First-principles data

lone Au adatom on biaxially stretched single-layer WSe$_{2}$ (1.5% tensile strain) by r2SCAN+rVV10 => shortest interatomic distance to Se at the equilibrium adsorption site (lowest in energy) 2.52 angstrom, height above the topmost atom of the clean surface at the most stable adsorption site 2.23 angstrom, q$_{Bader}$ at the most stable adsorption site -0.13 e, Hirshfeld spin moment (absolute value) of the adsorbed atom at its global-minimum adsorption site 0.61 μB